Calculated properties

At the HSE06+SOC level, CuRhSnS4 (copper rhodium tin sulfide) [Imma, No. 74] shows a 900 K thermoelectric power (TEP) without doping of -584 μV K⁻¹.

At the r2SCAN+SOC level, CuCrRhSe4 [Imma] shows an anisotropy constant K of 0.14 MJ/m³, a magnetic anisotropy energy (MAE) of 0.12 meV per magnetic atom, a μ₀H_K of 1.7 T, a magnetic hardness parameter κ of 2.01 and an upper limit of the energy product of 8 kJ/m³.

According to r2SCAN+SOC, holes in Zn4In2O7 (zinc indium oxide) [P6_3/mmc, No. 194] (remark: The undoped crystal's own electrons and holes change the coefficient by 10 μV/K or more up to 10¹⁸ per cm³ at 900 K, and the second set's often at heavier doping and lower temperature too. Those values hang on the gap, and on giving electrons and holes the same relaxation time. r2SCAN usually makes a gap too narrow) has a (S²σ/τ)_max at T = 300 K of 11 ×10¹⁰ W/(m K² s), a (S²σ/τ)_max at T = 600 K of 23 ×10¹⁰ W/(m K² s) and a (S²σ/τ)_max at T = 900 K of 31 ×10¹⁰ W/(m K² s).

According to r²SCAN, the Mössbauer signal from 193Ir nuclei in intermetallic Ir2ZrIn [Pmmm, No. 47] has an Ir quadrupole splitting of 1.68 mm/s, an iridium electric field gradient (V_zz) of 9.91 ×10²¹ V/m² and a quadrupole asymmetry parameter for iridium of 0.80.

According to HSE, Na2MnPa2Se6 (sodium manganese protactinium selenide) [C2/m, No. 12] has a calculated E_gap of 2.03 eV.

At the r2SCAN+rVV10 level, CaLa2SnO [P4/mmm] shows a K_0 of 70 GPa.

According to r2SCAN+SOC, intermetallic Y6MnGa2 [P-62m, No. 189] has an orbital contribution to the Mn magnetic moment with spins oriented along the c axis of 0.002 μB and an orbital magnetic moment of manganese with spins along the a axis of 0.005 μB.

At the r2SCAN with HSE06 band edges level, the point defect In_Zn in Zn3InGaO6 (zinc indium gallium oxide) [R3m, No. 160] (Wyckoff 3a (0, 0, 0.52), at the chemical potential limit that most favors the defect) (remark: further charges may be stable) shows a charge-state 0 formation energy (E_F at the VB maximum) of 0.31 eV.

At the r2SCAN+rVV10 shifted to the HSE06 gap level, AgPd3Cl8 (silver palladium chloride) [C2/m, No. 12] shows a direct absorption coefficient at 589 nm of 25 per μm.

At the r2SCAN+rVV10 level, CuPdCl4 (copper palladium chloride) [P-1, No. 2] shows a conduction-band effective mass of 12.00 mₑ.

At the r²SCAN level, intermetallic Pd2AuZn5 [I4/mmm, No. 139] shows an absolute value of eQV_zz/h at the gold nucleus of 20.5 MHz and a maximum gold nuclear quadrupole resonance (NQR) frequency of 10.2 MHz.

According to r²SCAN, the V_O-Si_Al complex in theta-Al2O3 (remark: Si_Al–v_O(+3) is lower with its parts further apart) has a metastable ε(3+/2+) − E_v of 2.10 eV.

At the r2SCAN+SOC level, Sr2MnWO6 (strontium manganese tungsten oxide) [C2/m, No. 12] shows an anisotropy constant K of 0.015 MJ/m³.

According to HSE06+SOC, holes in AgHgSbSe2 [P21/m] has a 600 K Seebeck coefficient when doped to 1e+18 carriers per cubic centimeter of 30 μV K⁻¹.

At the r²SCAN level, CaTi2O4 [Pmmn] shows a Néel transition temperature of 170 K, a magnetic ordering temperature in the mean-field approximation of 278 K, a Curie–Weiss temperature of 31 K, a magnon band width of 258 meV, a highest magnon speed of 37 km s⁻¹ and a min. magnon speed of 21 km s⁻¹.

According to r2SCAN+SOC, intermetallic Ca5MnPb3 [P6_3/mcm, No. 193] has an anisotropy constant K of 1.26 MJ/m³ and a magnetic anisotropy energy (MAE) of 2.1 meV per magnetic atom.